With GAM, we obtain for La2Zn2PSbO2 in P4mm (+3% uniaxial strain along [100]) a strain-induced change in total energy of 5.749 meV atom⁻¹ and a longitudinal stress in uniaxial tension (+) or compression (−) of 3.172 GPa.